{"compound": "OH-terminated α-cristobalite SiO₂(101) bearing 4.9 single Si–OH groups per square nanometer", "system": "O atom (in C4H10GaO3; bonded to 2 O) of the adsorbed product of the step O-GaEt2* + O3 → O-GaEt(CH2CH2-OOOH)* (earlier: GaEt3 binds at O-H and loses Et as C2H6), θ = 0.61 nm⁻²", "method": "r²SCAN ΔSCF on r²SCAN+rVV10 geometries", "remark": "its lab check passed, but had no case like this; the product may have lower forms; less sure, as electrons probably drifted into a level that the hole pulls down", "BE(O 1s) relative to E_vac of the surface prior to adsorption (single-line experimental calibration) [eV]": 540.41, "O 1s core-level shift with respect to the substrate line [eV]": 2.44, "final-state relaxation term in BE(O 1s) − BE(substrate O 1s) [eV]": -0.52}
{"compound": "aqueous oxidation of the Si-H bond of Si(OSiH3)2(SiH3)-H (a cluster model of silicon's native oxide) by peracetic acid with HF", "system": "multi-step oxidation pathway, 3 extra explicit waters, 1 mol L⁻¹ pre-associated etchant", "method": "PBE0-D3(BJ)/SMD//B3LYP-D4", "remark": "this method missed its lab check", "free energy of activation ΔG_act (25 °C, max. rise from reactants or any prior minimum) [kJ/mol]": 87.6, "log10 k (Eyring, per bond, k in s⁻¹, 25 °C, 1 M preassociated etchant)": -2.6}
{"compound": "HfO₂(001) (monoclinic, fluorinated, bridging F: 7.6 nm⁻²)", "system": "Mo atom (bonded to 6 C) of intact adsorbed Mo(CO)6, θ = 0.95 nm⁻²", "method": "PBEsol ΔSCF on r²SCAN+rVV10 geometries", "remark": "not checked against measurements; one of several forms of this termination; the surface is metastable, as it has a lower form; less sure for a transition metal in a compound", "Mo 3d5/2 chemical shift relative to Mo bonded to 6 C in gas-phase hexacarbonylmolybdenum(0) [eV]": 0.05}
{"compound": "Se-site-doped 2H-WSe₂ (P63/mmc) with an atomic ratio Cl/(Se + Cl) of 1% (3.2×10²⁰ cm⁻³)", "system": "non-SOC calculation, bulk layered phase, ordered array of charge-neutral dopants, undoped lattice constants from r2SCAN+rVV10", "method": "LAK on r²SCAN+rVV10 geometries", "remark": "not checked against measurements", "shift of the valence band maximum on doping, referenced to the host atomic cores [eV]": -0.015, "valence-band-edge spectral weight after doping [%]": 99, "percentage contribution of chlorine to the valence band maximum (VBM) [%]": 0.1, "CBM shift upon doping, with host-core alignment [eV]": -0.043, "fraction of spectral weight preserved at the conduction band edge [%]": 93, "projection of the CBM state onto Cl [%]": 1.4}